First-principles data

## the gas-phase reaction Ru(tBu-amd)2(CO)2 → Ru(tBu-amd)(CO)2 + tBu-amd, tBu-amd: N,N'-di-tert-butylacetamidinato
a collision-limit estimate on r²SCAN-D4//PBE0-D3(BJ) results
remark: not checked against measurements
common logarithm of an upper bound on the high-pressure-limit rate constant in s⁻¹ at 200 °C: -9.4
common logarithm of an upper bound on the high-pressure-limit rate constant in s⁻¹ at 300 °C: -3.7
common logarithm of an upper bound on the high-pressure-limit rate constant in s⁻¹ at 400 °C: 0.4